Simulation summary

Crystal & Space group & System & Method & Remark & Substitution energy E$_{sub}$ [eV] \\
\hline
monoclinic TiVW$_{4}$N$_{6}$ & Pm, no. 6 & S$_{\mathrm{N}}$ center (site 4 of 6), 1 out of 12 & DFT (r2SCAN) & - & 2.74 \\
tetragonal Cu$_{2}$ZnO$_{4}$ & I4$_{1}$/amd, no. 141 & Cd$_{\mathrm{Zn}}$ center, 1 out of 4 & DFT (PBEsol) & not the ground state & 1.07 \\
hexagonal Mg$_{3}$Ir$_{2}$CuIn$_{3}$ & P$\bar{6}$2m, no. 189 & Ca$_{\mathrm{Mg}}$ center, 1 out of 9 & AM05 & doubtful: it includes the strain energy of another functional's geometry & -0.01 \\
hexagonal WSi$_{2}$ & - & Gd$_{\mathrm{W}}$ center, 1 out of 9 & mBEEF & doubtful: it includes the strain energy of another functional's geometry & 1.77 \\
Nb5Ga4 & P63/mcm & Li substituting for Ga (9-fold site), 1 in 16 & DFT (PBEsol) & - & 2.32 \\
rhombohedral Sr$_{3}$Rh$_{2}$Zn & R$\bar{3}$c, no. 167 & La$_{\mathrm{Sr}}$ center, 1 out of 12 & DFT (PBEsol) & - & -0.79 \\
monoclinic Zr$_{2}$Ti$_{3}$Ni$_{2}$ & C2/m, no. 12 & Ag$_{\mathrm{Ni}}$ center, 1 out of 8 & DFT (PBEsol) & - & 1.37 \\
hexagonal MoNi$_{3}$ & P6$_{3}$/mmc, no. 194 & W$_{\mathrm{Mo}}$ center, 1 out of 6 & optPBE-vdW & doubtful: it includes the strain energy of another functional's geometry & 0.00 \\
PdSe2 & Pa-3 & Na substituting for Pd, 1 in 8 & DFT (r2SCAN) & - & -1.10 \\
L10 AuCu & P4/mmm, no. 123 & Li$_{\mathrm{Au}}$ center, 1 out of 16 & DFT (r2SCAN) & - & -0.44 \\
rhombohedral PdTe & R$\bar{3}$m, no. 166 & As$_{\mathrm{Te}}$ center, 1 out of 14 & rVV10 & - & 0.44 \\
monoclinic Zr$_{2}$Ti$_{3}$Si$_{4}$ & P2$_{1}$/c, no. 14 & In$_{\mathrm{Si}}$ center (next to 1 Si, 5 Ti and 3 Zr), 1 out of 16 & hybrid DFT (HSE06) & - & 2.65 \\
tetragonal ordered Zr$_{0.5}$Ti$_{0.5}$PdCuIn & P$\bar{4}$m2, no. 115 & Pb$_{\mathrm{In}}$ center (14-fold site), 1 out of 8 & DFT (PBEsol) & - & 0.67 \\
Ru2B3 & P63/mmc & S substituting for B (6-fold site), 1 in 24 & DFT (PBEsol) & - & 2.25 \\
tetragonal ordered Ta$_{0.8}$Nb$_{0.2}$Ir & P4/mmm, no. 123 & Sc$_{\mathrm{Ta}}$ center (site 2 of 2), 1 out of 16 & r2SCAN+SOC & doubtful: it includes the strain energy of another functional's geometry & -0.12 \\
triclinic MgCd$_{2}$SeTe$_{2}$ & P1, no. 1 & I$_{\mathrm{Se}}$ center (next to 2 Cd and 2 Mg), 1 out of 6 & DFT (PBEsol) & - & 1.06 \\
tetragonal ordered ZnGe$_{0.5}$Si$_{0.5}$N$_{2}$ & I$\bar{4}$, no. 82 & Bi$_{\mathrm{Ge}}$ center, 1 out of 4 & hybrid DFT (HSE06) & doubtful: it includes the strain energy of another functional's geometry & 4.95 \\
Cu2HgSnTe4 (copper mercury tin telluride) & #121 & point defect Pd(Cu), 1 of 8 replaced & hybrid DFT (HSE06) & doubtful: it includes the strain energy of another functional's geometry & 0.44 \\
trigonal Na$_{2}$BaMgP$_{2}$O$_{8}$ & P$\bar{3}$, no. 147 & N$_{\mathrm{O}}$ center (5-fold site), 1 out of 24 & DFT (r2SCAN) & - & 5.62 \\
orthorhombic MoRh$_{2}$ & Pnma, no. 62 & Pt$_{\mathrm{Rh}}$ center (site 1 of 2), 1 out of 16 & PET-OMat-S (machine-learned potential) & - & -0.23 \\
Y2IrSi2 & C2/m & Ni substituting for Si (next to 1 Ir, 1 Si and 7 Y), 1 in 12 & DFT (PBEsol) & - & 1.42 \\
orthorhombic Pb$_{3}$CdS$_{4}$ & Imm2, no. 44 & In$_{\mathrm{Pb}}$ center (5-fold site), 1 out of 9 & rev-vdW-DF2 & doubtful: it includes the strain energy of another functional's geometry & 0.48 \\
TaFe2Al & P4/mmm & Zn substituting for Al, 1 in 8 & MACE-MPA-0 (machine-learned potential) & - & 1.05 \\
monoclinic ordered In$_{0.5}$Ga$_{0.5}$N & Pc, no. 7 & C$_{\mathrm{N}}$ center (site 3 of 4), 1 out of 16 & hybrid DFT (HSE06) & - & 3.57 \\